Computed values

Within transition-state theory on HSE06-D3(BJ)//r²SCAN+rVV10, the reaction PH3 → PH2* + H* (with the H going to the surface's O, opening one of the surface's Si-O bonds) on methylated amorphous SiO2 with 2.8 × 10¹⁴ Si-CH3/cm² and 1.4 × 10¹⁴ OH/cm² (SiOCH model) (supercell area 1.45 nm², p_gas = 10 Pa) (remark: r2SCAN+rVV10 missed its lab check on sticking probabilities; a lower path may exist; one patch of a glass that a learned potential made; the slab may have a lower form; with estimated vibrations) is found to have a log10 of the rate constant of the reaction from the adsorbed state in s⁻¹ (250 °C) of -15.3.